diamond cubic silicon (No. 227), Li-Pt pair (Li_i–Pt_Si), charge -1, spin 1, about Cs symmetry, nucleus: Si with 4 Si at 2.35 to 2.36 Å, 3.82 Å from the atom with the most spin, mean of 2 alike; r2SCAN on HSE06 geometries (remark: the ground state is unsure; sensitive to the k-mesh; rough, as it's sensitive to the k-mesh; the isotropic part lacks core polarization); isotropic ²⁹Si hyperfine coupling a: -15.5 MHz; axial ²⁹Si hyperfine coupling b (A∥ = a + 2b): -1.52 MHz
4H-SiC (P63mc), Al on Si's site next to F on C's site, 4H polytype, charge +1, spin 1/2, on the hexagonal site of Si and the quasi-cubic site of C, about Cs symmetry, nucleus: Si with 3 C at 1.83 to 1.85 Å, with the most spin, mean of 2 alike; HSE06 (remark: this charge is never the stable one; the isotropic part lacks core polarization); isotropic ²⁹Si hyperfine coupling a: -108 MHz; axial ²⁹Si hyperfine coupling b (A∥ = a + 2b): -32.7 MHz